Simulation summary

bare monoclinic HfO2(001), Cl atom (bonded to 2 Hf of the surface) of reacted BCl3 (split into BCl2 (on Hf and O) and Cl (on Hf)), coverage 0.95 per nm² by HSE06 ΔSCF on r²SCAN+rVV10 geometries (remark: not checked against measurements; the surface is metastable, as it has a lower form; other products may be lower) → Cl 2p3/2 core-electron binding energy shift (ΔCEBE) relative to Cl bound to B in an isolated BCl3 molecule -2.68 eV
Y-substituted wurtzite AlN (8.33% cation-site substitution), (0001) film, in-plane biaxial strain +3%, a single quasi-random Al44Y4N48 configuration by r2SCAN meta-GGA (remark: the same calculation in r2SCAN+rVV10 missed its lab check) → in-plane optical dielectric constant (perpendicular to c) 4.52, ε∞ (E ∥ c) 4.65
bare TiN(100), (1-ethyl-1,4-cyclohexadiene)(ethylbenzene)ruthenium adsorbed on a full inhibitor layer of butanal (bound by butanal → C4H7O* + ½ H2; 5.6 per nm²), 1.78 nm² cell, gas at 10 Pa by transition-state theory on r²SCAN+rVV10 (remark: not checked against measurements; its electronic state is in doubt; with estimated vibrations) → common logarithm of the fraction of sites occupied by the intact molecule at equilibrium at 250 °C, disregarding reactions -10.3
amorphous Ga-Zn oxide (Ga:Zn = 2:1), Ga atom (bonded to 5 O; to 4 O without the defect; 3.67 Å from the defect) at an O vacancy (charge +2; the missing O was bonded to 3 Ga; nearest metals Ga at 2.2 Å, Ga at 2.2 Å, Ga at 2.8 Å, Ga at 3.3 Å and Zn at 3.4 Å) by LAK on r²SCAN geometries (remark: such values missed their lab check; a learned potential made the glass; includes a lasting rearrangement of the glass; the sign means little, as η is near 1) → ⁷¹Ga quadrupole coupling constant (C_Q) -20.3 MHz
interstitial hydrogen close to the interface between Al2O3 and GaN(0001), z = 0.6 Å into the a-Al2O3 from interface 1, GaN Ga face (0001) against amorphous Al2O3, coordination 1 O (q = +1) and 1 Al (q = -1) by TASK (remark: one site in one model; one charge is only metastable; its depth differs with its charge; the same calculation in HSE06 missed its lab check) → (+1/0) charge transition level above the VBM of GaN 4.61 eV
RhI2 adsorbed on Si-terminated MnP-type RhSi(011) (axes b < a < c) by RPBE//rev-vdW-DF2 (remark: the same calculation in rev-vdW-DF2 missed its lab check) → formation energy w.r.t. Rh(s) + HI(g) + H2(g) -2.08 eV
layer of surface-bound NH on a (110) slab of tetragonal MoSi2 terminated by both Mo and Si atoms, cell cross-section 1.25 nm^2 by r²SCAN+rVV10//rev-vdW-DF2 (remark: not checked against measurements; the surface itself rearranges; may be too high, as it was run without spin; may be far too high, as forms that rebuild the surface were set aside) → average formation energy per adsorbate at a coverage of 14.4 nm⁻², relative to gas-phase NH3 and H2 0.11 eV
wurtzite Al0.67Sc0.33N with Zn on 4.17% of the cation sites and Si on 4.17% of the cation sites, stress-free, one quasi-random Al28Sc16Si2Zn2N48 cell, single domain by r2SCAN meta-GGA (remark: not checked against measurements) → e33 2.37 C/m2, e31 -0.68 C/m2, e15 -0.25 C/m2, clamped-film piezoelectric coefficient e31,f -2.12 C/m2
amorphous In-Ga-Zn oxide (In:Ga:Zn = 2:1:1), O atom (bonded to 2 In, 1 Ga and 1 Zn; 3.60 Å from the defect) at an O vacancy (charge 0; the missing O was bonded to 3 In and 1 Zn; nearest metals Zn at 1.8 Å, In at 1.9 Å, In at 2.1 Å, In at 2.2 Å and In at 3.6 Å) by r2SCAN meta-GGA (remark: not checked against measurements; a learned potential made the glass; includes a lasting rearrangement of the glass; with the core hole its sign may differ) → initial-state O 1s binding energy relative to the average for oxygen in the defect-free film 0.40 eV, initial-state contribution to the O 1s binding energy shift, referenced to the same atom with no defect present -0.20 eV
glassy In2O3, O atom (bonded to 3 In; 3.28 Å from the defect) at interstitial H (charge -1; as a hydroxyl; nearest metals In at 2.5 Å, In at 2.5 Å, In at 2.6 Å, In at 2.8 Å and In at 2.8 Å) by r2SCAN meta-GGA (remark: such values missed their lab check; a learned potential made the glass; it may ionize in a larger cell; metals trap two of the electrons, and in HSE06 such forms are almost never as stable as charge +1; includes a lasting rearrangement of the glass) → C_Q(¹⁷O) 4.03 MHz, asymmetry η_Q of the quadrupole coupling tensor 0.26
Mo(321): cyclo[C(CH2CH3)CH2CH2CH2CH2CH]* → cyclo[C(CH2CH3)CH2CH2CH2CHCH]* + H* by r²SCAN+rVV10//rev-vdW-DF2 (remark: the same calculation in rev-vdW-DF2 missed its lab check) → E_a from the adsorbed reactant 0.25 eV, transition-state energy relative to the gas-phase reactant -2.02 eV
La_Hf–V_O complex at the 180° (010) domain wall in orthorhombic Pca2_1 HfO2, Pbca-type DW (tetragonal-mode reversal, no polar-layer shift), charge state +1, complex at (0, 0, 0) and (-0.25, -0.25, 0.25) of the nonpolar parent, 3-coordinate O site, 53 Å² of DW per complex by HSE06 on r²SCAN+rVV10 geometries (remark: not checked against measurements; uncorrected for its images' field, which can attract the wall) → defect–wall interaction energy, with attraction counted as positive 0.031 eV, magnitude of ΔE between the domains on either side of the wall 0.002 eV
cyclo[CH2CHCHCHCHCH](ads) on Ru(0001) by rev-vdW-DF2 (remark: this method missed its lab check) → formation energy with CH4(g) and H2(g) as reference states 3.92 eV
monoclinic P21/c phase of HfO2 with 3.12% uncompensated vacancies on the O sublattice, epitaxially constrained to the polar phase's +2% biaxially strained (111) plane, in its own most stable orientation, Hf32O62 cell by DFT (PBEsol) (remark: not checked against measurements) → tr(ε^S)/3 (static, relative) 19.7, static permittivity normal to the film at fixed strain, with its long axis at about 55° to the film's normal, its twofold axis at about 55° to the film's normal and the normal within its obtuse angle 20.3, mean high-frequency relative permittivity 5.66, smallest principal static relative permittivity, strain-clamped 16.3, second-largest principal static permittivity at constant strain 21.2, largest eigenvalue of the static dielectric tensor at fixed strain 21.5
the reaction Cu(P(CH3)3)* → Cu* + P(CH3)3* on Cu(111) by rev-vdW-DF2 → Cu-P separation at the saddle point for the dissociating bond 2.43 Å, absolute value of the transition-state imaginary frequency, frozen slab 86 1/cm, Q_ads^TS (Bader, net) 0.22 e, ZPE difference between transition state and initial state -0.03 eV
surface decomposition of Al(CH3)ClI* to Al(CH3)Cl* + I* on the Al termination of Al3Ti(110) by rev-vdW-DF2 (remark: this method missed its lab check; the top lies below the separated reactants or products) → E_a from the adsorbed reactant 0.02 eV, transition-state energy relative to the gas-phase reactant -1.87 eV
non-crystalline Al2O3 layer over a non-crystalline SiO2 underlayer, O atom (bonded to 1 H at 0.98 Å and 2 Al at 1.76 to 1.92 Å; bonded to the added H; 5.6 Å into the amorphous Al2O3 from the interface) at interstitial H (charge +1; 5.1 Å into the amorphous Al2O3 from the interface) in a stack by r²SCAN ΔSCF on HSE06 geometries (remark: atoms' shifts narrowly missed their lab check; one small model of the interface; includes a wider rearrangement of the stack) → O 1s core-level shift relative to the same atom in the defect-free structure 2.46 eV
BaSn2Zn2 (space group P4/nmm), after r2SCAN structural relaxation by LAK + Boltzmann transport with a constant relaxation time (remark: the same calculation in r2SCAN missed its lab check on Hall coefficients for a constant mean free path; may not be converged; so anisotropic that a polycrystal's value can lie far from the mean) → ordinary Hall coefficient R_0 at 295 K in a weak field parallel to a (negative for electron-like carriers) 3.35 ×10⁻¹⁰ m³/C, low-field ordinary R_H (295 K, H ∥ c) 1.09 ×10⁻¹⁰ m³/C, direction-averaged ordinary low-field Hall coefficient R_H at 295 K (negative for electrons) 2.60 ×10⁻¹⁰ m³/C
Cl on O's site in amorphous In-Ga oxide (In:Ga = 1:2), at an O site originally bonded to Ga at 1.84 Å, Ga at 1.88 Å, In at 2.17 Å, Fermi level at the conduction band minimum, against ½Cl2 and ½O2 by HSE06 hybrid DFT (remark: a learned potential made the glass; not checked against measurements; one site in one model) → E_form, charge state +1 2.30 eV
Mg-substituted wurtzite ZnO (50% cation-site substitution), (0001) film, in-plane biaxial strain -3%, a single quasi-random Zn24Mg24O48 configuration by DFT (PBEsol) (remark: not checked against measurements) → thickness-extensional coupling factor squared, k_t² 6.1 %
gaseous TeO2F, name: fluorodioxotellurium by binary-encounter-Bethe (BEB) theory on Hartree-Fock orbitals with an ωB97M-V threshold (remark: not checked against measurements) → peak electron-impact total ionization cross section (TICS) 6.93 Å², energy of the electron-impact ionisation cross-section maximum 96 eV
non-crystalline In–Ga–Zn oxide with [In]:[Ga]:[Zn] = 4:2:3, O atom (bonded to 2 In and 1 Zn; to 2 In and 2 Zn without the defect; 2.71 Å from the defect) at an O vacancy holding one H (charge +1; as H on metal; the missing O was bonded to 2 In and 2 Zn; nearest metals In at 2.0 Å, Zn at 2.2 Å, In at 2.3 Å, Zn at 2.6 Å and In at 3.4 Å) by HSE06 on r²SCAN geometries (remark: such values missed their lab check; a learned potential made the glass) → C_Q(¹⁷O) 4.34 MHz
uncoated Cu2O(111) substrate, ordered monolayer of the carboxylic acid C5H10O2 (R-COOH → RCOO* + H*, R = butyl, H* on a surface anion), 1-molecule cell, 3.23 molecules/nm² by rev-vdW-DF2 (remark: this kind of calculation missed its lab check; such changes were mostly too negative; a non-stoichiometric surface may be more stable; includes a rearrangement of the surface) → vacuum level shift ΔE_vac on coating, excluding band bending -0.75 eV
single Al impurity atom in glassy SiOₓ with x = 1.75, q = 0 e, averaged over the simulation cells by HSE06 on r²SCAN geometries (remark: not checked against measurements; the glass is a bond-switching model) → activation barrier for moving 10 Å from the ground-state site 2.29 eV
rutile O2Sn, point defect V_{O}, charge +1, spin 1/2, about C2v symmetry, nucleus: Sn with 6 O at 2.06 to 2.08 Å, 3.76 Å from the atom with the most spin, mean of 2 alike by HSE06 hybrid DFT (remark: the isotropic part lacks core polarization) → a_iso(¹¹⁹Sn) -169 MHz, axial hyperfine parameter b(¹¹⁹Sn) in A∥ = a + 2b -0.61 MHz
*C2H6 → *C2H5 + *H over Rh(211) by harmonic transition-state theory on RPBE//rev-vdW-DF2 → log10 of the backward rate constant in site⁻¹ s⁻¹ at 300 °C and unit coverages 6.2, log₁₀ of the surface reaction probability per collision from the gas phase at 300 °C -9.1
β-Si3N4(0001) with 6.0 OH/nm² and 6.0 NH/nm², reaction O-H* + HfCp2Me2 → O-Hf(C5H5)Me2* + CpH (HfCp2Me2 = bis(cyclopentadienyl)dimethylhafnium), simulation cell cross-section 1.50 nm² by ωB97M-V//r²SCAN+rVV10 (remark: r2SCAN+rVV10 missed its lab check on barriers; the slab has a lower form) → energy barrier with respect to the adsorbed state 1.84 eV, TS energy relative to separated reactants 1.07 eV
GaN, B_{Ga}–V_{Ga}, total spin moment of 2 μB in the -1 charge state and 1 μB in the -2 charge state by DD-r²SCAN (remark: such values missed their lab check) → relaxation energy in charge state -1, from the equilibrium geometry of charge state -2 0.59 eV, Huang–Rhys factor S for relaxation in charge state -1 from the geometry of charge state -2 14, energy of the effective phonon mode at charge -1, 1D configuration coordinate for the -1/-2 transition 37 meV, relaxation energy in charge state -2, from the equilibrium geometry of charge state -1 0.66 eV, Huang–Rhys factor S for relaxation in charge state -2 from the geometry of charge state -1 14, energy of the effective phonon mode at charge -2, 1D configuration coordinate for the -1/-2 transition 40 meV
a-InGaZnO4 (cooling rate 270 K/ps), In atom (neighbours O at 2.04, 2.09 and 2.30 Å; nearest metal Zn at 3.12 Å; 2.88 Å from the defect) with the most spin in its sphere at an O vacancy holding one H (charge 0; as H on metal; the missing O was bonded to 1 In, 1 Ga and 2 Zn; nearest metals Ga at 1.9 Å, Zn at 2.4 Å, Zn at 2.5 Å, In at 2.9 Å and Ga at 3.4 Å) by r2SCAN meta-GGA (remark: a learned potential made the glass; this form is never the stable one in HSE06) → atomic s spin population ρ_s in the PAW sphere 0.195 electrons, p-orbital spin population in the atom's PAW sphere 0.109 electrons, on-site d spin population (PAW sphere) -0.007 electrons
non-crystalline In-Ga oxide of metal composition In:Ga = 2:1, O vacancy (charge +1; the missing O was bonded to 4 In; nearest metals In at 1.9 Å, In at 2.1 Å, In at 2.3 Å, In at 2.5 Å and Ga at 3.4 Å) by r2SCAN meta-GGA (remark: not checked against measurements; a learned potential made the glass; it may ionize in a larger cell; this form is never the stable one in HSE06) → square root of the second central moment of the full EPR spectrum due to In, Ga and H hyperfine interactions 186.8 mT, second-moment width √M_2 of the full In, Ga and H ESR hyperfine envelope omitting the nucleus with the largest share of M_2 108.6 mT, spin-density participation ratio normalised to a cell of about 180 atoms 0.102
gas-phase reaction Pt(MeCp)Me3 + HF → PtMe3F + MeCpH by r²SCAN-D4//PBE0-D3(BJ) (remark: not checked against measurements) → 298 K reaction enthalpy 108.7 kJ mol⁻¹
monoclinic Ga2O3, point defect Mo_{Ga}, at the 4i position with 4 O nearest neighbours at 1.85 Å on average by DD-RSH-CAM → highest stable defect charge state 3 e, minimum stable charge state 0.00 e